DFT results

Hf2Cr2C3 (space group C2/m), (201) surface | r²SCAN | work function: 3.98 eV
monoclinic potassium triniobate (KNb3O8) (space group P21/c) | HSE06 | calculated least direct gap: 4.60 eV | calculated band gap with spin-orbit coupling: 4.56 eV | density: 4.60 g/cm³ | energy above competing phases: 51 meV/atom; vs experimental value: KNb3O8 (Cmcm): optical gap 3.06 eV (solid-state synthesis, photocatalyst powder)
monoclinic BiTeSe4 (space group P2/m) | the Boltzmann equation for a metal (r2SCAN, scaled by Ziman's formula, with PBEsol's spin-orbit correction) | phonon-limited resistivity at 77 K by Ziman's formula in r2SCAN, with any correction for spin-orbit coupling: 29.61 μΩ cm
tetragonal W8Ti7 (space group P42/mnm) | r²SCAN | density: 12.19 g/cm³ | energy above competing phases: 110 meV/atom | cohesive energy: 6.38 eV/atom | states at Fermi level: 0.81 per eV per atom
YF3 (space group Pm-3m) | r²SCAN | density: 2.94 g/cm³ | energy above competing phases: 111 meV/atom | cohesive energy: 6.06 eV/atom; vs experimental value: YF3 (Pnma): density 5.07 g/cm³, cohesive energy 6.14 eV per atom (heats of formation)
tetragonal RbIF4 (space group I4/mcm) | HSE06 | calculated band gap: 4.57 eV
zircon-type scandium arsenate (space group I41/amd) | r²SCAN | lattice thermal conductivity along a at 300 K by the Boltzmann equation in r2SCAN: 9.48 W/(m K) | lattice thermal conductivity along b at 300 K by the Boltzmann equation in r2SCAN: 9.48 W/(m K) | lattice thermal conductivity along c at 300 K by the Boltzmann equation in r2SCAN: 11.77 W/(m K) | free path beyond which half of the heat is carried at 300 K by the Boltzmann equation in r2SCAN: 26.6 nm | mean lattice thermal conductivity with one isotope of each element at 300 K by the Boltzmann equation in r2SCAN: 10.26 W/(m K) | share of the heat-carrying phonons' scattering that is by four-phonon collisions at 300 K by the Boltzmann equation in r2SCAN: 6.8 %
ThTi2O6 (space group C2/m) | HSE06 | free path beyond which half of the heat is carried at 300 K by the Boltzmann equation in HSE06: 19.1 nm | mean lattice thermal conductivity with one isotope of each element at 300 K by the Boltzmann equation in HSE06: 3.21 W/(m K) | share of the heat-carrying phonons' scattering that is by four-phonon collisions at 300 K by the Boltzmann equation in HSE06: 19.2 %
manganese aluminate spinel | HSE06 | volume: 9.8 Å³ per atom
monoclinic Sn2InLiSe6 (space group Cc) | HSEsol | formation energy: -0.60 eV per atom
AuAlO2 (space group R-3m) | HSE06 | magnetic moment: 0.00 μB per atom
monoclinic GaIn2BiS6 (space group P21/m) | r2SCAN's bands fitted to HSE06's (with spin-orbit coupling) | band gap of the bands used, in HSE06 with spin-orbit coupling: 2.33 eV
trigonal AlFe2Dy (space group P-3m1) | r2SCAN+DMFT at 600 K with a fixed double counting, paramagnetic, from the conductivity under 0.5 eV | plasma energy of the conductivity under 0.5 eV by DMFT: 3.85 eV
monoclinic GaLa2Ge2 (space group C2/m) | r2SCAN+rVV10 | shear modulus: 44 GPa | Young's modulus: 110 GPa
CuPS (space group Pnma), (100) surface | r2SCAN+rVV10 | surface energy: 0.65 J/m²
trigonal CoAs2O6 (space group P-31m) | r2SCAN+U | formation energy: -1.44 eV per atom